Computed values

CoAl (space group Pm-3m), in biaxial tension in (111), equal strains in the plane, free along its normal | r2SCAN meta-GGA | initial biaxial modulus 471 GPa
ScAl intermetallic (space group Pm-3m), Ag at the Al position, rich limits from the elemental reference phases or the onset of spontaneous vacancy formation, neglecting secondary compound phases | RPBE on r²SCAN geometries (remark: not checked against measurements) | defect formation energy of dissolved Ag, Sc-rich chemical potentials, bulk Ag reference -0.55 eV | defect formation energy of dissolved Ag, Al-rich chemical potentials, bulk Ag reference 0.32 eV
titanium nitride Ti₂N (space group P4₂/mnm), B trapped at a vacancy of Ti | PBEsol on rescaled r²SCAN geometries (remark: not checked against measurements) | log10 of the vacancy concentration per host atom required to trap 50% of the B at 100 °C -6.2 | log10 of the vacancy concentration per host atom required to trap 50% of the B at 400 °C -3.7 | log10 of the vacancy concentration per host atom required to trap 50% of the B at 800 °C -2.4
gas-phase formation of In(CH₃S)Cl₂ and HCl from InCl₃ and CH₃SH by protonolysis | PW6B95-D3(BJ)//ωB97X-D3(BJ) (remark: the same calculation in ωB97M-V missed its lab check on activation energies; the saddle lies below the separated products) | 298 K activation enthalpy for the singlet channel measured from the separated-reactant asymptote -7.6 kJ mol⁻¹
an In vacancy with added 2 H near the interface of amorphous Al2O3 on bixbyite In2O3(001), 3.7 Å into the bixbyite In2O3 from interface 1 | HISS (remark: one site in one model; shallow levels aren't counted) | q_stable (E_F = E_VBM of bixbyite In₂O₃) 2 e | energetically favored defect charge for a Fermi energy at the bottom of the bixbyite In₂O₃ conduction band -1 e
niobium nitride NbN (space group Fm-3m), constant hydrostatic P = −2 GPa, tension ∥ [111], other σ_ij relaxed, σ and ε referenced to the state under P alone | DFT (PBEsol) (remark: in r2SCAN the structure is unstable, or nearly so, even before it's strained) | σ_true (tension, ε = 42.5%) 95.3 GPa | σ_true (tension, ε = 45%) 97.7 GPa | σ_true (tension, ε = 47.5%) 99.0 GPa | σ_true (tension, ε = 50%) 99.7 GPa | σ_true (tension, ε = 52.5%) 99.7 GPa | σ_true (tension, ε = 55%) 99.2 GPa
aqueous [Pt(C2H6NO)(OH)3(H2O)], octahedral, singlet, ligand bound by 1 alcohol O and 1 amine N; ligand, in any protonation state: ethanolamine | ωB97M-V/SMD//B3LYP-D4 with no outer waters | IAO charge on Pt 1.68 e | intrinsic atomic orbital charge on the ethanolamine ligand -0.12 e | average OH ligand charge (IAO) -0.58 e | q_IAO(H2O ligand) 0.20 e | most positive H atomic charge (IAO) 0.443 e
hydroxylated m-HfO₂(-111) (2.3 terminal OH, 2.3 bridging OH and 2.3 H₂O per nm²), reaction O-H* + AlMe2(OiPr) → O-AlMe(OiPr)* + CH4 (first ligand exchange), in-plane supercell area 1.31 nm² | rev-vdW-DF2//r²SCAN+rVV10 (remark: r2SCAN+rVV10 missed its lab check on barriers) | transition-state energy relative to the separated reactants -1.47 eV | reverse barrier from the adsorbed products 2.33 eV
the gas-phase protolysis InCl2I + HI → InClI2 + HCl | PBE0-D3(BJ)//ωB97X-D3(BJ) | enthalpy change of the reaction at 298 K -32.4 kJ mol⁻¹
rock-salt BaO with 2 Ca for Ba in 16 formula units, one quasi-random cell, stress-free, space group Fmm2, pseudocubic axes a ≤ b ≤ c, single domain at 0 K and fixed strain | DFT-LDA (remark: the same calculation in r2SCAN+rVV10 missed its lab check; a very soft mode makes the permittivity uncertain along one axis; functionals disagree on whether it's polar; the cell is polar, so this may be a frozen ferroelectric's response) | static relative permittivity ε_r (lowest principal value) 35.9 | second-largest eigenvalue of the total (electronic + ionic) dielectric tensor 180 | largest principal zero-frequency dielectric constant 182
bare C54-TiSi2(001), surface Ti atom (bonded to 7 Si, and to F and C of the adsorbate; level with the adsorbate-free surface's top heavy atom; one of 2 alike) beside intact adsorbed CF2, coverage 0.64 per nm² | r²SCAN+rVV10 (remark: the thin slab distorts; the surface is metastable, as it has a lower form; at best metastable, as a reacted form is lower) | length of the shortest titanium–silicon bond 2.54 Å | maximum bond distance r_max(Ti–Si) 2.82 Å | Ti(surface)-F(adsorbate) bond distance 2.39 Å | Ti(surface)-C(adsorbate) bond distance 2.72 Å
hydroxylated anatase TiO2(001), with 4.7 terminal OH per nm², C atom (bonded to 3 H and N; 2.0 Å above the adsorbate-free surface's top heavy atom; one of 2 alike) of intact adsorbed HfCp(NMe2)3, coverage 0.78 per nm² | PBEsol ΔSCF on r²SCAN+rVV10 geometries (remark: its lab check passed, but had no case like this; the real surface's full reconstruction is left out; at best metastable, as a reacted form is lower) | C 1s binding energy (referenced to the vacuum level of the adsorbate-free surface, calibrated to one measured line) 290.22 eV